ZrO$_{2}$ (polar orthorhombic, No. 29) doped with Ca and W on 3.12% and 3.12% of the cation sites respectively, stress-free, one quasi-random Zr30CaWO64 cell, lowest unconstrained path found for polarization reversal in 32 formula units by HSE06 on r²SCAN+rVV10 geometries -> theoretical band gap (at the transition state) 4.35 eV